First-principles data

amorphous HfO2 (6.7 F nm⁻²), reaction Hf* + 4 F* + HCOOH(g) → Hf vacancy + HfF3(HCOO)(g) + HF(g) at a top Hf atom (originally bonded to 5 F and 1 O), A = 1.19 nm² per surface cell
functional: HSE06-D3(BJ)//r2SCAN+rVV10
remark: r2SCAN+rVV10 missed its lab check on which materials etch; one patch of a glass that a learned potential made; the surface is metastable, as it has a lower form
energy of the overall reaction per atom removed: 4.18 eV

α-AlF3(11-20), reaction Al* + 3 F* + HCl(g) → Al vacancy + AlF2Cl(g) + HF(g) at a top Al atom (originally bonded to 5 F), 1.39 nm² cell
functional: r2SCAN+rVV10
remark: this method missed its lab check on which materials etch
energy of the overall reaction per atom removed: 4.49 eV

periodic bulk crystal of MgF2 [P42/mnm], etch reaction MgF2(s) + 2 CO(g) → MgF2(CO)2(g)
functional: RPBE//r2SCAN+rVV10
remark: only r2SCAN+rVV10 has a lab check's verdict
energy of the overall reaction per atom removed: 2.44 eV

CoCl2(10-14), reaction Co* + 2 Cl* + HNMe2(g) → Co vacancy + CoCl(NMe2)(g) + HCl(g) at a top Co atom (originally bonded to 5 Cl), A = 1.49 nm² per surface cell
functional: r2SCAN+rVV10
remark: this method missed its lab check on which materials etch
energy of the overall reaction per atom removed: 3.69 eV

InF3(01-12), reaction In* + 3 F* + 2 H2(g) → In vacancy + InH2F(g) + 2 HF(g) at a top In atom (originally bonded to 6 F), A = 1.17 nm² per surface cell
functional: ωB97M-V//r2SCAN+rVV10
remark: r2SCAN+rVV10 missed its lab check on which materials etch
energy of the overall reaction per atom removed: 5.24 eV

periodic bulk crystal of SnF4 [I4/mmm], etch reaction SnF4(s) + H2(g) → SnHF3(g) + HF(g)
functional: ωB97M-V//r2SCAN+rVV10
remark: only r2SCAN+rVV10 has a lab check's verdict
energy of the overall reaction per atom removed: 1.96 eV

ScF3(100) at its sixfold site, reaction Sc* + 3 F* + SiCl4(g) → Sc vacancy + ScF2Cl(g) + SiFCl3(g) at a top Sc atom (originally bonded to 6 F), 1.62 nm² cell
functional: RPBE//r2SCAN+rVV10
remark: r2SCAN+rVV10 missed its lab check on which materials etch; includes a rearrangement of the surface; the vacancy's form may be peculiar to r2SCAN+rVV10
energy of the overall reaction per atom removed: 3.87 eV

(100) surface of β-ZrF4, reaction Zr* + 4 F* + CO(g) → Zr vacancy + ZrF4(CO)(g) at a top Zr atom (originally bonded to 6 F), A = 1.54 nm² per surface cell
functional: rev-vdW-DF2//r2SCAN+rVV10
remark: not checked against measurements
energy of the overall reaction per atom removed: 2.29 eV

F-terminated α-Al2O3(0001) (15.3 F/nm²), reaction Al* + 3 F* + 2 Al(CH3)3(g) → Al vacancy + 3 AlF(CH3)2(g) at a top Al atom (originally bonded to 3 O and 3 F), A = 1.37 nm² per surface cell
functional: ωB97M-V//r2SCAN+rVV10
remark: r2SCAN+rVV10 missed its lab check on which materials etch
energy of the overall reaction per atom removed: 4.11 eV

periodic bulk crystal of MgCl2 [R-3m], etch reaction MgCl2(s) + 2 C2H6(g) → Mg(C2H5)2(g) + 2 HCl(g)
functional: HSE06-D3(BJ)//r2SCAN+rVV10
remark: only r2SCAN+rVV10 has a lab check's verdict
energy of the overall reaction per atom removed: 7.66 eV

YF3(010), reaction Y* + 3 F* + CH3OH(g) → Y vacancy + YF2(OCH3)(g) + HF(g) at a top Y atom (originally bonded to 8 F), A = 1.66 nm² per surface cell
functional: r2SCAN+rVV10
remark: this method missed its lab check on which materials etch
energy of the overall reaction per atom removed: 7.13 eV

(100) surface of β-ZrF4, reaction Zr* + 4 F* + 4 HI(g) → Zr vacancy + ZrI4(g) + 4 HF(g) at a top Zr atom (originally bonded to 6 F), A = 1.54 nm² per surface cell
functional: rev-vdW-DF2//r2SCAN+rVV10
remark: r2SCAN+rVV10 missed its lab check on which materials etch
energy of the overall reaction per atom removed: 3.88 eV

amorphous AlOF, reaction Al* + 3 F* + 2 HNMe2(g) → Al vacancy + AlF(NMe2)2(g) + 2 HF(g) at a top Al atom (originally bonded to 4 F and 2 O), in a rebuilt form of the surface, 1.39 nm² cell
functional: r2SCAN+rVV10
remark: this method missed its lab check on which materials etch; one site of one small amorphous model
energy of the overall reaction per atom removed: 7.60 eV

bulk LaF3 [P-3c1], etch reaction LaF3(s) + H2O(g) → LaF2(OH)(g) + HF(g)
functional: rev-vdW-DF2//r2SCAN+rVV10
remark: only r2SCAN+rVV10 has a lab check's verdict
energy of the overall reaction per atom removed: 4.61 eV

fluorinated (111)-oriented slab of bixbyite In2O3 with 3.4 × 10¹⁴ fluorine atoms per cm², reaction In* + 3 F* + C2H6(g) → In vacancy + InF2(C2H5)(g) + HF(g) at a top In atom (originally bonded to 3 O and 3 F), A = 1.78 nm² per surface cell
functional: ωB97M-V//r2SCAN+rVV10
remark: r2SCAN+rVV10 missed its lab check on which materials etch
energy of the overall reaction per atom removed: 7.08 eV

GaF3(01-12) at its fivefold site, reaction Ga* + 3 F* + 2 pyridine(g) → Ga vacancy + GaF3(py)2(g) (py = pyridine) at a top Ga atom (originally bonded to 5 F), 2.01 nm² cell
functional: ωB97M-V//r2SCAN+rVV10
remark: not checked against measurements
energy of the overall reaction per atom removed: 1.88 eV

LaCl3(10-10), reaction La* + 3 Cl* + 2 iPrOH(g) → La vacancy + LaCl(OiPr)2(g) + 2 HCl(g) at a top La atom (originally bonded to 8 Cl), A = 1.96 nm² per surface cell
functional: rev-vdW-DF2//r2SCAN+rVV10
remark: r2SCAN+rVV10 missed its lab check on which materials etch
energy of the overall reaction per atom removed: 5.33 eV

periodic bulk crystal of PbF2 [Fm-3m], etch reaction PbF2(s) + Hacac(g) → PbF(acac)(g) + HF(g)
functional: rev-vdW-DF2//r2SCAN+rVV10
remark: only r2SCAN+rVV10 has a lab check's verdict
energy of the overall reaction per atom removed: 2.00 eV

periodic bulk crystal of MnCl2 [R-3m], etch reaction MnCl2(s) + pyridine(g) → MnCl2(py)(g) (py = pyridine)
functional: rev-vdW-DF2//r2SCAN+rVV10
remark: only r2SCAN+rVV10 has a lab check's verdict
energy of the overall reaction per atom removed: 0.73 eV

bulk HfO2 [P21/c], etch reaction HfO2(s) + 4 CH3COOH(g) → Hf(CH3COO)4(g) + 2 H2O(g)
functional: r2SCAN+rVV10
energy of the overall reaction per atom removed: 0.25 eV

NiCl2(10-14) with one added NiCl2 unit, reaction Ni* + 2 Cl* + Hhfac(g) → NiCl(hfac)(g) + HCl(g) at the added Ni atom (originally bonded to 4 Cl), 1.44 nm² cell
functional: rev-vdW-DF2//r2SCAN+rVV10
remark: r2SCAN+rVV10 missed its lab check on which materials etch
energy of the overall reaction per atom removed: 0.94 eV

surface-fluorinated monoclinic ZrO2(-111) (F coverage: 18.0 atoms/nm²), reaction Zr* + 4 F* + HCl(g) → Zr vacancy + ZrF3Cl(g) + HF(g) at a top Zr atom (originally bonded to already come out onto the surface, 6.4 Å from its site, and has 6 F), reconstructed surface, 1.33 nm² cell
functional: rev-vdW-DF2//r2SCAN+rVV10
remark: r2SCAN+rVV10 missed its lab check on which materials etch; the surface has many rebuilt forms, and lower ones may exist; the surface is metastable, as it has a lower form
energy of the overall reaction per atom removed: 2.24 eV

(100) surface of HfF4 with one extra HfF4 unit, reaction Hf* + 4 F* + PMe3(g) → HfF4(PMe3)(g) at the added Hf atom (originally bonded to 6 F), A = 1.52 nm² per surface cell
functional: rev-vdW-DF2//r2SCAN+rVV10
remark: not checked against measurements
energy of the overall reaction per atom removed: 0.54 eV

ZnF2(110), reaction Zn* + 2 F* + TMEDA(g) → Zn vacancy + ZnF2(TMEDA)(g) (TMEDA = tetramethylethylenediamine) at a top Zn atom (originally bonded to 5 F), A = 1.65 nm² per surface cell
functional: ωB97M-V//r2SCAN+rVV10
remark: not checked against measurements
energy of the overall reaction per atom removed: 1.98 eV